{"compound": "NaGeP", "space_group": "P6_3mc", "method": "DFT-PBE", "ρ [g cm⁻³]": 3.09, "E_compound − E_competing phases [meV per atom]": 29, "energy of cohesion [eV atom⁻¹]": 3.04}
{"compound": "Ba2Nb5O8N", "space_group": "P4/mmm", "method": "DFT-r2SCAN", "ρ [g cm⁻³]": 6.84, "energy of cohesion [eV atom⁻¹]": 6.64, "total DOS at the Fermi energy [per eV per atom]": 0.244}
{"compound": "BaPtSb2", "space_group": "Cmcm", "method": "r2SCAN+rVV10", "ρ [g cm⁻³]": 8.59, "E_compound − E_competing phases [meV per atom]": -26, "energy of cohesion [eV atom⁻¹]": 4.43, "total DOS at the Fermi energy [per eV per atom]": 0.32}
{"compound": "cubic Na3PSe4", "space_group": "I-43m", "method": "DFT-r2SCAN", "ρ [g cm⁻³]": 3.54, "energy of cohesion [eV atom⁻¹]": 3.00}
{"compound": "SrCuP", "space_group": "P6_3/mmc", "method": "DFT-r2SCAN", "ρ [g cm⁻³]": 4.87, "E_compound − E_competing phases [meV per atom]": -124, "energy of cohesion [eV atom⁻¹]": 3.98}
{"compound": "Li3C", "space_group": "R-3m", "method": "DFT-r2SCAN", "ρ [g cm⁻³]": 1.15, "energy of cohesion [eV atom⁻¹]": 3.00, "total DOS at the Fermi energy [per eV per atom]": 0.22}
{"compound": "HfWC2", "space_group": "P6_3/mmc", "method": "DFT-PBEsol", "ρ [g cm⁻³]": 14.57, "total DOS at the Fermi energy [per eV per atom]": 0.03}
{"compound": "VS2", "space_group": "Ibam", "method": "DFT-r2SCAN", "ρ [g cm⁻³]": 2.32, "E_compound − E_competing phases [meV per atom]": 142, "energy of cohesion [eV atom⁻¹]": 4.43}
{"compound": "YAlC", "space_group": "Cmcm", "method": "r2SCAN+rVV10", "ρ [g cm⁻³]": 4.35, "E_compound − E_competing phases [meV per atom]": 4, "energy of cohesion [eV atom⁻¹]": 5.79, "total DOS at the Fermi energy [per eV per atom]": 0.12}
{"compound": "MgCuSb", "space_group": "Pnma", "system": "spin-unpolarized", "method": "r2SCAN+rVV10", "ρ [g cm⁻³]": 6.01, "energy of cohesion [eV atom⁻¹]": 3.16, "total DOS at the Fermi energy [per eV per atom]": 0.09}
{"compound": "NaZnNi3O5", "space_group": "P-1", "method": "DFT-r2SCAN", "ρ [g cm⁻³]": 5.98, "E_compound − E_competing phases [meV per atom]": 59, "energy of cohesion [eV atom⁻¹]": 4.37}
{"compound": "Cs2TiF6", "space_group": "Fm-3m", "method": "r2SCAN+rVV10", "ρ [g cm⁻³]": 4.03, "E_compound − E_competing phases [meV per atom]": 18, "energy of cohesion [eV atom⁻¹]": 4.89, "measured": "Cs2TiF6 (P-3m1): density = 4.1 g/cm³"}